First-principles data

At the PET-OMat-S (machine-learned potential) level, Au$_2$Cu$_2$SnBi [Cmcm, No. 63] shows a modulus of rigidity (Hill average) of 23.09 GPa, a Young's modulus (Voigt–Reuss–Hill average) of 63.74 GPa, a frequency of the highest optical mode at Γ in the computed cell of 194.3 cm-1, a configurational energy (I4mm ordering taken as zero) of -2.498 meV per atom, a VRH Poisson's ratio of 0.380 and a polycrystalline longitudinal elastic wave velocity v$_l$ of 3.164 km/s.